Task: estimate the r²SCAN + T-matrix and Boltzmann transport result for a substitutional nickel dopant (Ni(C)) in cubic diamond (C) (charge -1, 3 unpaired electrons, no free-carrier scattering) (remark: this method missed its lab check on dopants that give free carriers; leaves out scattering by the defect's spin or reorientation).
Answer: lattice thermal conductivity at 300 K (1e17 defects/cm³) 2320 W/(m K), lattice thermal conductivity at 300 K (1e18 defects/cm³) 2170 W/(m K), lattice thermal conductivity at 300 K (1e19 defects/cm³) 1560 W/(m K) and lattice thermal conductivity at 300 K (1e20 defects/cm³) 607 W/(m K)

Task: estimate the HSE06 (partly with r²SCAN force constants) + T-matrix and Boltzmann transport result for phosphorus replacing aluminum (P(Al)) in corundum (Al2O3) (charge -2, P relaxed off the site, no free-carrier scattering, 1e20 defects/cm³, averaged over directions) (remark: the same calculation in r2SCAN missed its lab check on dopants that give free carriers).
Answer: lattice thermal conductivity at 300 K (with only the defect's mass change) 37.2 W/(m K)

Task: estimate the r²SCAN + T-matrix and Boltzmann transport result for silver replacing indium (Ag(In)) in bixbyite In2O3 (C2-symmetric In site, neutral, 1e20 defects/cm³) (remark: this method missed its lab check; the change in the bonds probably reaches beyond the atoms calculated).
Answer: lattice thermal conductivity at 300 K (with only the defect's mass change) 13.4 W/(m K) and lattice thermal conductivity at 300 K (with only the defect's force-constant change) 12.7 W/(m K)

Q: What does r²SCAN + T-matrix and Boltzmann transport give for Co on C's site in 3C-SiC (space group F-43m) (charge +1, Co relaxed off the site, like an interstitial beside a vacancy, no free-carrier scattering, 1e20 defects/cm³) (remark: this method missed its lab check on dopants that give free carriers; the defect's scattering is probably a little low; may not be converged in the phonon mesh)?
A: The lattice thermal conductivity at 300 K (with only the defect's force-constant change) is 202 W/(m K).